DFT (PBEsol) run on Cu3Rh in Pm-3m finished: mean density of states in a window of roughly ±0.4 eV centred on E_F = 0.755 states/eV per atom, modulus of rigidity (Hill average) = 49.84 GPa, Young's modulus (Voigt–Reuss–Hill average) = 137.6 GPa, ω_max(Γ) of the simulation cell = 260.4 cm⁻¹, unscreened plasma energy averaged over polarisation directions = 4.939 eV, ρ × λ (directional average) = 8.405 10⁻¹⁶ Ω m²
r2SCAN meta-GGA run on LaLuRh6B4 in P6/mmm finished: mean density of states in a window of roughly ±0.4 eV centred on E_F = 0.350 states/eV per atom, formation energy referenced to the P6/mmm phases of LaRh3B2 and LuRh3B2 = 9.936 meV per atom
WC run on V in Im-3m finished: mean density of states in a window of roughly ±0.4 eV centred on E_F = 1.565 states/eV per atom
r2SCAN meta-GGA run on WSiC2 in P3m1, Sc substituting for W (site 1 of 3), 16.7% Sc finished: mean density of states in a window of roughly ±0.4 eV centred on E_F = 0.348 states/eV per atom
DFT (PBE) run on SrFeCO2 in P4/mmm, Ni substituting for Fe, 1 in 6 finished: mean density of states in a window of roughly ±0.4 eV centred on E_F = 0.395 states/eV per atom, electron spin polarization in an energy window around E_F = -11.99 %, net spin magnetic moment per cell = 6.806 Bohr magnetons, highest spin moment of any atom = 2.014 Bohr magnetons
r2SCAN meta-GGA run on LaPd2In in P6_3/mmc, Lu_La defect, 1 in 8 finished: mean density of states in a window of roughly ±0.4 eV centred on E_F = 0.498 states/eV per atom
r2SCAN meta-GGA run on Hf3ZnN in Cmcm, neutral Hf vacancy (14-fold site), 30-atom cell finished: mean density of states in a window of roughly ±0.4 eV centred on E_F = 0.563 states/eV per atom
r2SCAN meta-GGA run on CSi7 in P-4m2, neutral Si-on-C antisite, 32-atom cell finished: mean density of states in a window of roughly ±0.4 eV centred on E_F = 0.044 states/eV per atom
DFT (PBE) run on MoAl12 in Im-3 finished: mean density of states in a window of roughly ±0.4 eV centred on E_F = 0.335 states/eV per atom
DFT (PBE) run on YPtZn in I4mm, Cu_Zn defect, 11.1% Cu finished: mean density of states in a window of roughly ±0.4 eV centred on E_F = 0.392 states/eV per atom
DFT (PBEsol) run on CaZn2Sb2 in P-3m1, Te_Sb defect, 1 in 12 finished: mean density of states in a window of roughly ±0.4 eV centred on E_F = 0.163 states/eV per atom
optB86b-vdW run on TiSe (titanium monoselenide) in Pnma finished: mean density of states in a window of roughly ±0.4 eV centred on E_F = 0.643 states/eV per atom
optB88-vdW run on Ti6CN5 in C2/m finished: mean density of states in a window of roughly ±0.4 eV centred on E_F = 0.378 states/eV per atom
DFT-LDA run on TaVN2 in P3 finished: mean density of states in a window of roughly ±0.4 eV centred on E_F = 0.346 states/eV per atom
DFT (PBE) run on Li2BaSi in Pmmn, neutral Ba_i defect, 32-atom cell finished: mean density of states in a window of roughly ±0.4 eV centred on E_F = 0.307 states/eV per atom
rev-vdW-DF2 run on ZrTi3N4 in Pm-3m finished: mean density of states in a window of roughly ±0.4 eV centred on E_F = 0.433 states/eV per atom